Task: estimate the B2GP-PLYP-D3(BJ)//ωB97X-D3(BJ) result for gaseous OsO⁺ (sextet, cation of: osmium monoxide) (remark: the doublet is spin-contaminated, so the true gap may differ much; a ground state's spin is unsure).
Answer: electronic energy of the doublet state relative to the sextet state 0.32 eV

Q: What does optB88-vdW//rev-vdW-DF2 give for the dissociation of adsorbed SiH2Cl into adsorbed SiH2 and Cl on Cu(111) (remark: not checked against measurements)?
A: The reaction energy with each species adsorbed separately is 0.08 eV.